Simulation summary

According to DFT-r2SCAN, an O atom (bonded to 2 In and 2 Zn at 1.99 to 2.18 Å) in a-InGaZnO4 at a low density of 4.75 g/cm³ (defect-free, quenched sample 7) (remark: such values missed their lab check; a learned potential made the glass) has a quadrupole coupling C_Q of ¹⁷O of 2.64 MHz and a field-gradient asymmetry η of 0.71.